Simulation summary

Calculations on CdFe2B2O7 (R-3c) with PBE+U yield a volume of 14.3 Å^3/atom.
Calculations on PtCuGa (F-43m) with DFT (PBEsol) yield a N(E) within ~0.2 eV of EF of 0.405 states/eV per atom and a ⟨vF⟩ of 9.279 10⁵ m/s.